First-principles data

compound; space group; case; theory; lattice constant a [Å]; lattice constant b [Å]; lattice constant c [Å]; density [g/cm³]; mean distance to the nearest neighbour [Å]; shortest distance from H to its first shell of neighbours [Å]
C8H6N2O2Te4; P-1; -2% biaxial strain in the (010) plane; r²SCAN+D3(BJ); 4.104; 6.922; 11.47; 3.575; 1.365; 1.086